| Crystal | Symmetry | Case | Theory | Remark | Result |
|---|---|---|---|---|---|
| Pb3HgS3Se | Pmmm | - | HSE06 | - | mean atomic volume 25.8 Å³ per atom |
| TaAu5 | P-62m | - | PET-MAD-S 1.6 (machine-learned potential) | - | lowest zone-centre optic mode frequency (negative when imaginary) 57.21 cm^-1 |
| Al3Cu2Ta3 | P3m1 | - | revTPSS | doubtful: it includes the strain energy of another functional's geometry | ΔH_f 0.03 eV/atom |
| AlGa2InAs4 | P-42m | - | DD-RSH-CAM | - | calculated band gap 1.34 eV |
| TiMnCu2S2Se2 | Fmm2 | - | r²SCAN | not the ground state | mean atomic volume 20.8 Å³ per atom |
| NbAg3S4 | I-43m | - | PBEsol | - | ΔH_f -0.31 eV/atom |
| AlGaIn2P3Sb | Cm | (001) in-plane biaxial strain of -1% | r²SCAN | - | energy difference ΔE with respect to the unstrained lattice 1.628 meV atom⁻¹; avg. in-plane stress (+ = tension) -1.057 GPa |
| AlAg2AsS4 | P1 | (001) in-plane biaxial strain of +0.8% | PBEsol | - | energy difference ΔE with respect to the unstrained lattice 0.411 meV atom⁻¹; avg. in-plane stress (+ = tension) 0.388 GPa |
| In2Si2O7 | C2/m | - | HSE06+BSE | - | refractive index n at 589 nm with electron-hole interaction 1.867 |
| Zr3Ta3SiAs2 | P-62m | - | PBEsol | - | calculated band gap 0.00 eV |
| Zn2Cd2CaTe5 | R3m | +0.75% uniaxial deformation along [0001] | r²SCAN | - | mean atomic volume 34.1 Å³ per atom |
| CdZnMg4S6 | C2/m | - | r²SCAN | - | lattice parameter a 19.18 Å; lattice parameter b 3.698 Å; c-axis length 6.415 Å; ρ_calc 3.618 g/cc; average nearest-neighbor distance 2.596 Å; β (conventional cell) 109.5 ° |